Ti<sub>4</sub>Fe<sub>3</sub>Co<sub>9</sub> (Pm-3m); DFT-r2SCAN; average volume per atom 12.2 Å³ per atom
V<sub>8</sub>O<sub>7</sub>F<sub>2</sub> (R-3m); r2SCAN+rVV10; computed minimum vertical gap between the valence and conduction bands 2.01 eV
Cd(OH)<sub>2</sub> (P31m); r2SCAN+D3; formation energy per atom -1.14 eV/atom [expt.: Cd(OH)2 (P-3m1): formation enthalpy = -560.7 kJ/mol, or -1.162 eV/atom (298 K, precipitate)]
KFeO<sub>2</sub> (Ima2); r2SCAN+U; density 3.29 g/cm^3; signed distance to the hull of all other phases (positive above) 19 meV/atom
Zr<sub>2</sub>Nb<sub>3</sub>Si<sub>4</sub> (P2<sub>1</sub>/c); DFT-PBEsol; average volume per atom 16.4 Å³ per atom
CsTl<sub>4</sub>I<sub>5</sub> (P4/mmm); r2SCAN+rVV10; average volume per atom 38.5 Å³ per atom
LiScSi (F-43m); DFT-r2SCAN; total magnetic moment per atom 0.00 Bohr magnetons per atom
Rb4OI2 (I4/mmm); DFT-r2SCAN; average volume per atom 40.3 Å³ per atom
Na<sub>2</sub>InBi (Fm-3m); DFT-r2SCAN; average volume per atom 27.4 Å³ per atom
BaBe(BF<sub>4</sub>)F<sub>3</sub> (R3m); DFT-r2SCAN; density 3.50 g/cm^3; signed distance to the hull of all other phases (positive above) 93 meV/atom; atomisation energy per atom 5.36 eV/atom
NaBaAs (Pnma); r2SCAN+rVV10; formation energy per atom -1.08 eV/atom
YNi<sub>2</sub>B<sub>2</sub> (C2/c); r2SCAN+rVV10; average volume per atom 11.9 Å³ per atom
InMoF<sub>6</sub> (Imma); DFT-PBEsol; total magnetic moment per atom 0.00 Bohr magnetons per atom
Cs<sub>3</sub>VSe<sub>4</sub> (I-43m); DFT-PBE; average volume per atom 41.3 Å³ per atom
elpasolite Cs<sub>2</sub>KGaF<sub>6</sub>; r2SCAN+rVV10; shear modulus G 22 GPa; Young's modulus of elasticity 57 GPa
NaB<sub>2</sub>CN (Pbcm); DFT-r2SCAN; formation energy per atom -0.67 eV/atom